First-principles data

NMe3 adsorbed on bare monoclinic ZrO2(-111), molecular adsorption, coverage 0.75 nm⁻²
functional: r2SCAN+rVV10
shortest N-Zr bond length between adsorbate and surface: 2.53 Å
largest C-N bond length change upon adsorption: 0.029 Å